Computed values

the reaction in which AlCl inserts into the bond between H3CH2Si and NHSiH3 was studied in CCSD(T) at the basis limit, where its E(separated reactants) − E(complex) equals 23.79 kJ mol⁻¹, its barrier to insertion equals 73.55 kJ mol⁻¹ and its energy of reaction equals -107.94 kJ mol⁻¹.

Within HSE06+SOC, P_Si at the a-Ti0.62(Si,Ge)0.38/Si0.5Ge0.5 interface (sample 1, layer 1, site 4, nearest neighbors: 2 Ti, 3 Ge) is found to have a segregation energy E_seg from the bulk of -1.28 eV and an electron Schottky barrier shift ΔφBn of -0.195 eV.